First-principles data

Compound	Space group	System	Method	Remark	Result
α-quartz SiO2	No. 154	V_Si–V_O center, charge state -2	r2SCAN meta-GGA	-	net atomic charge from Bader analysis for one O atom 3.2 Å from the center of the defect -1.62 e; average partial charge from Bader analysis of 2 oxygen atoms 3.3 Å away from the defect center -1.62 e; net atomic charge from Bader analysis for one O atom 3.5 Å from the center of the defect -1.55 e; net atomic charge from Bader analysis for one Si atom 3.8 Å from the center of the defect 3.18 e; net atomic charge from Bader analysis for one O atom 3.9 Å from the center of the defect -1.59 e; net atomic charge from Bader analysis for one Si atom 4.0 Å from the center of the defect 3.24 e
freestanding (101)-oriented Hf0.5Zr0.5O2 thin film 8 cation layers thick, cut from the ferroelectric orthorhombic Pca2_1 phase	-	1:1 replacement of O with NH on both faces, 3 per face per 37 Å² cell, Hf and Zr occupying alternate planes, polar along c	r²SCAN on r²SCAN+rVV10 geometries	not checked against measurements; it may have no barrier to the lower form; sensitive to the arrangement of H; only metastable	vacuum level difference between the polar faces (positive minus negative) -1.85 eV
nitrogen incorporated in place of oxygen in an amorphous Ga-Zn-O network (Ga-to-Zn ratio of 2 to 1)	-	at an O position whose bonds measured 1.81 and 1.88 Å to Ga and 1.99 Å to Zn before the defect was introduced	DD-PBE0	a learned potential made the glass; not checked against measurements, and a related check on crystals missed; one site in one model	trap depth Ec − Et (+1/−1) 1.91 eV; trap level Et − Ev (+1/−1) 2.74 eV
TiB2	No. 191	hydrogen trapped by the titanium vacancy, H at a site neighboring 1 B	r2SCAN meta-GGA	-	H LVM energy (lowest of 3 modes, fixed host) 114 meV; H vibrational energy ħω (middle of three modes, frozen host lattice) 136 meV; highest H vibrational frequency ħω in the rigid-lattice approximation 155 meV
the reaction cyclo[C(CCH)CHCHCHCHCH]* + O* → cyclo[C(CCH)CCHCHCHCH]* + OH* on Mo(110)	-	-	rev-vdW-DF2	this method missed its lab check	Ea relative to separately adsorbed reactants 1.75 eV
one He atom on free-standing monolayer 1H-MoS2 with two S vacancies, one in each face and as close as they can be	-	-	transition-state theory on r²SCAN+rVV10	not checked against measurements; bonds of the sheet break open; rough, by a factor of ten or more; no tunnelling	base-10 logarithm of the membrane-crossing rate per opening in s⁻¹ from the gas phase at 1 bar and 25 °C -62.3; log10 A (through-sheet barrier-crossing prefactor A in s⁻¹ per opening, from gas at 1 bar, 25 °C) 5.6; base-10 logarithm of the membrane-crossing rate per opening in s⁻¹ from the gas phase at 1 bar and 400 °C -23.9; log10 A (through-sheet barrier-crossing prefactor A in s⁻¹ per opening, from gas at 1 bar, 400 °C) 6.2
perovskite SrTiO3 with 1 Y for Ti and 1 Nb for Ti in 4 formula units	-	lowest arrangement found, stress-free, space group P1, pseudocubic axes a ≤ b ≤ c	r²SCAN+rVV10	not checked against measurements; the cell is polar, so this may be a frozen ferroelectric's response; omits the quantum motion that keeps real SrTiO3 non-polar; includes local shifts around the defects	P_ion (formal charges) 20.2 μC/cm²
bare Cu(111) surface	-	reaction BuNH2 → C4H10N* + H* (by C-H scission; BuNH2 = butylamine), lateral cell area: 0.88 nm²	rev-vdW-DF2//r²SCAN+rVV10	r2SCAN+rVV10 missed its lab check on barriers	activation barrier from the adsorbed state 1.23 eV; apparent activation energy relative to the separated reactants 0.23 eV
a-SiN:H ([H] = 20 at.%, cell composition Si44N62H26)	-	reaction Si-N + HF → Si-F + H-N of one molecule with one Si-N bond, one scissile bond of 1.78 Å picked for a low-energy TS, attacked Si centre bearing 4 N, departing N bearing 1 H and 2 Si at 112° and 133° to the scissile bond	r²SCAN+rVV10	barely checked against measurements; the glass is a bond-switching model; probably about 0.2 eV too low, to judge by coupled cluster on molecules; the highest of 2 saddles; the attacked bond doesn't fully break; a higher saddle may lie on the way	barrier height ΔE‡ relative to the infinitely separated molecule and glass -0.36 eV; energy barrier relative to the most stable pre-reaction complex at the bond 0.25 eV
AlRu	No. 221	step edge parallel to [1-10] between (110) terraces, single-height unreconstructed steps separated by 6.0 Å terraces on (2 2 -1), edge termination ranked second in stability by PBEsol at the centre of the chemical potential window, lowest coordination number 7 on Ru, 0.5 Al atoms missing per period with respect to bulk and terraces	r²SCAN+rVV10 on rescaled PBEsol geometries	this method missed its lab check; run without spin, though a magnetic state lies lower	step formation energy per period at chemical potentials midway between the elemental limits 1706 meV; step line energy at the midpoint of the chemical potential range bounded by the pure elements 404.8 meV/Å; step energy per repeat unit under Ru-rich conditions (Δμ_Ru = 0 relative to elemental Ru) 1356 meV; step energy per repeat unit under Al-rich conditions (Δμ_Al = 0 relative to elemental Al) 2057 meV
monoclinic P21/c phase of ZrO2 with 3.12% of the O atoms removed for charge compensation and 12.5% of the cations replaced by Y, layer by layer, in adjacent cation planes normal to the b axis of the ferroelectric phase	-	Zr28Y4O62 supercell, zero stress	HSE06 hybrid DFT	-	average clamped static dielectric constant 19.0; mean optical dielectric constant 4.36; smallest principal component of the clamped static dielectric tensor 16.6; intermediate principal low-frequency dielectric constant at constant strain, ionic plus electronic 19.9; maximum principal static dielectric constant, strain-clamped 20.4
amorphous InGaZnO4 (cooled at 270 K/ps)	-	O atom (bonded to 2 Ga and 2 Zn; 3.72 Å from the defect) at an O vacancy (charge 0; the missing O was bonded to 2 In, 1 Ga and 1 Zn; nearest metals Ga at 1.5 Å, Zn at 2.2 Å, In at 2.3 Å, In at 2.8 Å and Ga at 3.3 Å)	LAK on r²SCAN geometries	such values missed their lab check; a learned potential made the glass	¹⁷O quadrupole coupling constant (C_Q) 2.45 MHz